DFT results

formula & case & theory & remark & A_iso(C-13) at the site of maximum spin density, q = -1 [MHz] \\
\hline
a Si vacancy near the interface of SiO2 on 4H-SiC(11-20) & 6.8 Å into the 4H-SiC from interface 1, at a site bonded to 4 C & HSE06 hybrid DFT & one site in one model; this method missed its lab check & 46.5 \\